Simulation summary

crystal  symmetry  case  method  remark  result
PbGeTe6  P4/mmm  +0.8% biaxial strain in the (110) plane  DFT (PBEsol)  doubtful  E_strain 0.752 meV atom⁻¹
ScTa2In4  I4/mmm  -  HISS+SOC  -  computed band-gap energy 0.00 eV
CoPd2  Immm  -  DFT (PBEsol)  -  bulk elastic modulus 209 GPa
PtTa2Te6  C2/m  at 2 GPa  r2SCAN+D3(BJ)  -  lattice parameter along the a axis 16.96 Å; cell parameter along the b axis 3.590 Å; unit-cell edge length c 7.925 Å; crystallographic density Dx 9.416 g cm⁻³; mean nearest-neighbor separation 2.711 Å; shortest Te–neighbor distance in the first coordination shell 2.656 Å
RhCu5  Cmmm  -  PET-OMat-S (machine-learned potential)  -  softest optical mode frequency at q = 0 (negative if unstable) 136.2 cm^-1
AsSbSeTe2  R3m  -  PET-OMat-S+D3(BJ) (machine-learned potential)  -  softest optical mode frequency at q = 0 (negative if unstable) 18.53 cm^-1
C18H16N2O4  P-1  -3% biaxial strain in the (100) plane  PBEsol0  -  computed lowest direct band-gap energy E_dir 4.301 eV
MoIr  Pm-3m  -  PET-OMAD-S (machine-learned potential)  -  formation energy 0.33 eV atom⁻¹
Pb2Zn3S2Se3  Imm2  -  PET-OMat-S (machine-learned potential)  -  softest optical mode frequency at q = 0 (negative if unstable) -30.67 cm^-1
MnGa2Al6  P-62m  -  DFT (PBEsol)  -  formation energy -0.08 eV atom⁻¹
K2Li2HfS4  C2/m  +1.12% shear strain between [010] and [001]  DD-RSH-CAM  -  computed lowest direct band-gap energy E_dir 3.214 eV
HgPbTe2  P-4m2  -  r2SCAN+rVV10  -  formation energy -0.13 eV atom⁻¹